Within r²SCAN molecular dynamics, the recoil ejection of H from the surface of AlN(10-10) fully terminated with NH2 on the top Al atoms and H on the top N atoms, one per atom (5.518 eV H recoil perpendicular to and away from the surface, outermost site, 1 H–N surface bond, cell area 0.93 nm², 0 K, one run) is found to have a displacement of H along the outward surface normal after 1.77 fs of 0.53 Å, a displacement of H along the outward surface normal after 4.25 fs of 1.03 Å, a displacement of H along the outward surface normal after 9.01 fs of 1.56 Å, a displacement of H along the outward surface normal after 15.47 fs of 2.05 Å and a displacement of H along the outward surface normal after 22.55 fs of 2.52 Å.